Simulation summary

DFT (r2SCAN) run on tetragonal Fe2Al [#139] finished: incompressibility = 149 GPa
DFT (r2SCAN) run on monoclinic Tl2La2Ag4ThTe8 [#12] finished: incompressibility = 29 GPa